Computed values

When the interface between strontium(111) and B-terminated aluminium diboride-type hafnium diboride (0001) is calculated with r2SCAN+rVV10, the W_sep is 3.53 J m⁻², the contact angle is 0 deg and the interfacial separation is 2.21 angstrom.
We ran r2SCAN+rVV10 on F-43m AlSb(111)B on R-3c Ga2O3(0001) and found that its W_sep is 1.94 J m⁻², its smallest cross-interface atomic separation is 1.76 angstrom and its interface dipole Δ is 0.65 eV.
When Pmc21 InGaN2(010) [wurtzite (10-10)] on Pnma SrGd2O4(101) is calculated with r2SCAN+rVV10, the W_sep is 1.42 J m⁻², the smallest cross-interface atomic separation is 2.14 angstrom and the interface dipole Δ is 1.39 eV.
We ran r2SCAN+rVV10 on hafnium oxide (010) (Pbca) on top of YCuO2(10-10) and found that its W_sep is 2.26 J m⁻², its smallest cross-interface atomic separation is 1.87 angstrom and its interface dipole Δ is 1.27 eV.
When neodymium orthoborate (101) on top of disilicon dinitride oxide (110) is calculated with r2SCAN+rVV10, the W_sep is 2.27 J m⁻², the smallest cross-interface atomic separation is 1.70 angstrom and the interface dipole Δ is -2.45 eV.
We ran r2SCAN+rVV10 on magnesium heptaboride (010) on top of sodium pentasulfide (110) and found that its W_sep is 2.58 J m⁻², its smallest cross-interface atomic separation is 1.86 angstrom and its interface dipole Δ is 0.09 eV.
When aluminum phosphide (100) on top of Sr3As4(010) is calculated with r2SCAN+rVV10, the W_sep is 1.22 J m⁻², the smallest cross-interface atomic separation is 2.37 angstrom and the interface dipole Δ is 1.76 eV.
When IGZO(11-20) on top of silver aluminum sulfide (101) is calculated with r2SCAN+rVV10, the W_sep is 1.28 J m⁻², the smallest cross-interface atomic separation is 1.72 angstrom and the interface dipole Δ is -1.60 eV.
We ran r2SCAN+rVV10 on cubic strontium zirconate (110) on top of cubic zirconia(110) and found that its W_sep is 1.99 J m⁻², its smallest cross-interface atomic separation is 2.01 angstrom and its interface dipole Δ is 0.20 eV.
When Fm-3m AgBr(100) on P-4m2 InGaAs2(001) [zincblende (100)] is calculated with r2SCAN+rVV10, the W_sep is 0.94 J m⁻², the smallest cross-interface atomic separation is 2.65 angstrom and the interface dipole Δ is 0.07 eV.
We ran r2SCAN+rVV10 on P4/mmm FePd(001) on C2/m Ni3Sn4(100) and found that its W_sep is 3.21 J m⁻², its smallest cross-interface atomic separation is 2.33 angstrom and its junction contact potential is 0.14 eV.
When ruthenium aluminide (100) on top of lead polonide (100) is calculated with r2SCAN+rVV10 (remark: this method failed a lab check: work of separation), the W_sep is 2.95 J m⁻².
We ran r2SCAN+rVV10 on holmium arsenide (100) on top of Ta2GaC(0001) and found that its W_sep is 2.66 J m⁻², its smallest cross-interface atomic separation is 2.64 angstrom and its junction contact potential is -1.05 eV.
When hexagonal lanthanum(0001) on top of vanadium monoboride (111) is calculated with r2SCAN+rVV10, the W_sep is 3.13 J m⁻², the smallest cross-interface atomic separation is 2.56 angstrom and the junction contact potential is -1.35 eV.
When tungsten disilicide (110) on top of beryllium carbide (111) is calculated with r2SCAN+rVV10 (remark: this method failed a lab check: work of separation), the W_sep is 1.49 J m⁻².
When hafnium triselenide (101) on top of praseodymium oxytelluride (101) is calculated with r2SCAN+rVV10, the W_sep is 0.57 J m⁻², the smallest cross-interface atomic separation is 3.03 angstrom and the interface dipole Δ is 2.04 eV.
We ran r2SCAN+rVV10 on indium tantalate (110) on top of scandium(III) sulfide (001) and found that its W_sep is 0.87 J m⁻², its smallest cross-interface atomic separation is 2.03 angstrom and its interface dipole Δ is 0.05 eV.
When orthorhombic barium titanate (100) on top of lithium hydride (100) is calculated with r2SCAN+rVV10, the W_sep is 1.54 J m⁻² and the smallest cross-interface atomic separation is 1.95 angstrom.
When rubidium calcium fluoride (100) on top of lithium chloride (100) is calculated with r2SCAN+rVV10, the W_sep is 0.40 J m⁻², the smallest cross-interface atomic separation is 1.84 angstrom and the interface dipole Δ is -1.99 eV.
We ran r2SCAN+rVV10 on lanthanum monotelluride (100) on top of neodymium(0001) and found that its W_sep is 1.36 J m⁻², its smallest cross-interface atomic separation is 3.33 angstrom and its junction contact potential is -0.61 eV.
We ran r2SCAN+rVV10 on copper aluminum diselenide (110) on top of zinc selenide (110) and found that its W_sep is 1.11 J m⁻², its min. cross-interface atomic distance is 2.39 angstrom and its interface dipole Δ is 0.22 eV.
We ran r2SCAN+rVV10 on Pb(111) on TiAl-ended Ti3AlC(001) (antiperovskite structure) (remark: this method failed its lab check) and found that its W_sep is 1.72 J m⁻², its adhesion work (no more than twice the surface energy of the metal) is 0.93 J m⁻² and its contact angle is 0 deg.
When Y6WO12(10-11) on top of hexagonal boron nitride (0001) is calculated with r2SCAN+rVV10, the W_sep is 0.83 J m⁻², the smallest cross-interface atomic separation is 1.49 angstrom and the interface dipole Δ is -1.41 eV.
When Bi2TeO5(100) on top of copper tantalum selenide (110) is calculated with r2SCAN+rVV10, the W_sep is 0.57 J m⁻², the smallest cross-interface atomic separation is 1.95 angstrom and the interface dipole Δ is -0.61 eV.